Within LDA, a Cl-on-Te substitution (ClTe) (site 1 of 7) in Mo₄STe₇ [P3m1, no. 156] (Cl doping level: 4.76%) (remark: doubtful) is found to have a net spin moment of the cell of 0.005 μB and a largest spin moment on one atom of 0.001 μB. Within HSE, an As-on-Se substitution (AsSe) (next to 4 Pb and 2 Sn) in PbSe₅Sn₄ [I4/mmm, no. 139] (As doping level: 20%) (remark: doubtful) is found to have a net spin moment of the cell of 0.006 μB and a largest spin moment on one atom of 0.001 μB. Within GGA-PBE, a neutral Mo vacancy defect (VMo) (next to 3 S and 3 Te) in Mo₂STe₃ [P3m1, no. 156] (24 atoms/cell) (remark: doubtful) is found to have a net spin moment of the cell of 0.366 μB and a largest spin moment on one atom of 0.066 μB. A neutral C vacancy defect (VC) in 2H-silicon carbide (48 atoms/cell) was studied in GGA-PBEsol (remark: doubtful), where its net spin moment of the cell equals 2 μB.